DFT results

With r²SCAN+rVV10, we obtain for AgCuK₄As₂ (#12) an As 4s PDOS per atom integrated over occupied states of 1.7, a normalized first moment of the occupied As 4s projected density of states about the VBM of -9.74 eV, an As 4p PDOS per atom integrated over occupied states of 4.6 and a normalized first moment of the occupied As 4p projected density of states about the VBM of -1.31 eV.
With r²SCAN+rVV10, we obtain for Na3MgIn3I8 (R-3m) an In 5s PDOS per atom integrated over occupied states of 2.0, a normalized first moment of the occupied In 5s projected density of states about the VBM of -3.02 eV, an In 5p PDOS per atom integrated over occupied states of 1.0, an I 5p PDOS per atom integrated over occupied states of 5.5 and a normalized first moment of the occupied I 5p projected density of states about the VBM of -2.40 eV.
Calculations on YCu3V4O12 (C2/m) with r²SCAN+U yield an O 2p PDOS per atom integrated over occupied states of 5.0 and a normalized first moment of the occupied O 2p projected density of states about E_F of -4.64 eV.
Calculations on MoScB₂ (#26) with r²SCAN yield a Sc 3d PDOS per atom integrated over occupied states of 1.9, a normalized first moment of the occupied Sc 3d projected density of states about E_F of -2.16 eV, a Mo 4d PDOS per atom integrated over occupied states of 5.1, a normalized first moment of the occupied Mo 4d projected density of states about E_F of -2.46 eV, a B 2p PDOS per atom integrated over occupied states of 2.5 and a normalized first moment of the occupied B 2p projected density of states about E_F of -3.71 eV.